Calculated properties

crystal	system	theory	remark	result
hydroxylated α-cristobalite SiO2(101) (4.9 OH/nm², single silanols)	etch step (*O)3Si(CH3) + Cl(g) → (*O)3Si(CH2•) + HCl(g) (Cl• taking H), periodic slab with a lateral area of 1.63 nm²	r²SCAN+rVV10	charges from the smooth valence density	Bader charge of the reacting C atom at the transition state -0.81 e; Bader charge of the reacting H atom at the transition state 0.27 e; Bader charge of the reacting Cl atom at the transition state -0.36 e
unpassivated W(110) surface	reaction Me* → CH2* + H* (ligand's decomposition on a metal; following CH4 → Me* + H), 1.13 nm² slab cell	r²SCAN+rVV10	-	Bader charge of the reacting C atom at the transition state -0.73 e; Bader charge of the reacting H atom at the transition state -0.20 e